formula & space group & system & method & remark & result & experiment \\
\hline
HfAg$_{2}$ & P4/nmm & at a pressure of 7.5 GPa & rev-vdW-DF2 & - & mean atomic volume 17.7 Å^3/atom & - \\
ordered InAs$_{0.8}$Sb$_{0.2}$ & R3m & at a pressure of 0.5 GPa & r2SCAN+D4+SOC & - & mean atomic volume 29.2 Å^3/atom & - \\
LaRuAsO & P4/nmm & - & HISS+SOC & - & N(E) within ~0.2 eV of E$_{F}$ 0.147 states/eV per atom & - \\
ordered LaZn$_{0.5}$Cd$_{0.5}$ & Pmm2 & - & optB88-vdW & - & N(E) within ~0.2 eV of E$_{F}$ 1.026 states/eV per atom; avg. Fermi velocity v$_{F}$ 2.856 10⁵ m/s & - \\
seifertite (SiO$_{2}$) & - & - & r2SCAN+D3(BJ)-ATM & - & orientationally averaged electronic relative permittivity ε$_{r}$,∞ 3.310; n$_{∞}$ (orientational average) 1.819 & SiO2 (amorphous, fused quartz): refractive index 1.46 (visible); SiO2 (α-quartz, P3121): electronic permittivity 2.4 \\
Sn$_{3}$Te & P4/mmm & - & AM05+SOC & doubtful & N(E) within ~0.2 eV of E$_{F}$ 0.521 states/eV per atom; avg. Fermi velocity v$_{F}$ 7.229 10⁵ m/s & - \\
ordered IrIn$_{0.5}$Ga$_{0.5}$ & P4/mmm & - & AM05 & - & N(E) within ~0.2 eV of E$_{F}$ 0.310 states/eV per atom; avg. Fermi velocity v$_{F}$ 7.892 10⁵ m/s & - \\
BaCaC4N4S4 & C2 & - & HSE & - & mass per unit volume 2.394 g/cm3; mean nearest-neighbor separation 1.517 angstrom; cell parameter a 10.58 angstrom; cell length b 6.487 angstrom; cell length c 8.286 angstrom; conventional unit-cell parameter β 91.45 ° & - \\
La$_{3}$In$_{2}$Al & P-3m1 & - & optB88-vdW & - & N(E) within ~0.2 eV of E$_{F}$ 0.551 states/eV per atom & - \\
Sb$_{2}$Te$_{2}$Se & P2$_{1}$/m & - & r²SCAN & - & mean first-shell distance at the Sb site 3.177 angstrom & - \\
SrCaAlNbO$_{6}$ & F-43m & - & AM05 & - & static dielectric constant κ 122.3 & - \\
Al$_{2}$B$_{3}$P$_{4}$As & R3m & - & PET-OMAD-S (machine-learned potential) & - & mean atomic volume 15.3 Å^3/atom & - \\
TiNb$_{2}$CN$_{2}$ & P-3m1 & - & PET-OMAD-S (machine-learned potential) & - & formation energy per atom -1.27 eV atom⁻¹ & - \\
BaTaN2 & R-3m & - & HSE & - & N(E) within ~0.2 eV of E$_{F}$ 0.291 states/eV per atom; avg. Fermi velocity v$_{F}$ 7.073 10⁵ m/s; G$_{VRH}$ 121.9 GPa; aggregate Young's modulus Y (VRH) 298.4 GPa; elastic stiffness coefficient c$_{11}$ 351.8 GPa; elastic stiffness coefficient c$_{12}$ 107.3 GPa & - \\
MgGeN$_{2}$ & R3m & - & PET-OMat-S (machine-learned potential) & - & lowest Γ-point phonon frequency excluding acoustic modes (imaginary reported as negative) 143.3 cm^-1 & - \\
VO$_{2}$(R) & - & at a pressure of 10 GPa & HSE & - & magnetic moment per atom 0.33 Bohr magnetons per atom & - \\